- a free-standing (100) film of 8 cation layers cut from tetragonal (P42/nmc) ZrO2, indexed on a 3.6 × 3.6 × 5.2 Å cell, with 3 × (O added as a peroxide) on each face per 37 Å² cell: r2SCAN+rVV10 (remark: not checked against measurements; it may have no barrier to the lower form; only metastable; the k-mesh can miss a band edge) mean ionization potential (IP) of the top and bottom surfaces 6.36 eV, mean electron affinity of the two faces 2.80 eV, theoretical E_gap (counting any surface states) 3.55 eV
- a free-standing (110) film of 6 cation layers cut from tetragonal (P42/nmc) HfO2, indexed on a 3.6 × 3.6 × 5.2 Å cell, with 1 NH3 taken up on each face per 26 Å² cell: r2SCAN+rVV10 (remark: not checked against measurements; the film left that phase as it relaxed, and what it became depends on the search; sensitive to the arrangement of H; the k-mesh can miss a band edge) mean ionization potential (IP) of the top and bottom surfaces 5.98 eV, mean electron affinity of the two faces 1.79 eV, theoretical E_gap (counting any surface states) 4.18 eV
- a free-standing (011) film of 8 cation layers cut from polar orthorhombic (Pca21) Hf0.5Zr0.5O2, polar axis c, Hf and Zr in alternate planes, with 1 × (O replaced by N on the positive face and H⁺ added on the negative face) per 37 Å² cell: one-shot HSE06 on r2SCAN+rVV10 orbitals and geometries (remark: not checked against measurements; sensitive to the arrangement of H; the k-mesh can miss a band edge) surface ionization energy at the positive end of the polarization 6.64 eV, ionisation energy at the polarisation's negative face 6.38 eV, P+ surface electron affinity 1.64 eV, electron affinity (negative polarization face) 1.37 eV, theoretical E_gap (counting any surface states) 5.00 eV